Calculated properties

CsCe2S6 (space group Amm2) was studied in r²SCAN+rVV10, where its principal EFG component V<sub>zz</sub> at the Cs site equals -7.39 ×10²¹ V/m², its quadrupole asymmetry parameter for cesium equals 0.11, its abs(C<sub>Q</sub>) for Cs equals 0.613 MHz and its max. NQR freq. (Cs) equals 0.131 MHz. Within r2SCAN meta-GGA, Hf<sub>5</sub>ZrIn<sub>6</sub> (space group Cmmm, No. 65) is found to have a principal EFG component V<sub>zz</sub> at the Zr site of 5.42 ×10²¹ V/m², a quadrupole asymmetry parameter for zirconium of 0.04, an abs(C<sub>Q</sub>) for Zr of 23.1 MHz and a max. NQR freq. (Zr) of 6.92 MHz.